DFT results

Calculations on K2Zn2O3 in P42/mbc (without spin polarization) with r2SCAN yield a formation energy per atom of -1.34 eV per atom.

With r2SCAN, we obtain for Hf6MnTe2 in P-62m a formation energy per atom of -0.39 eV per atom.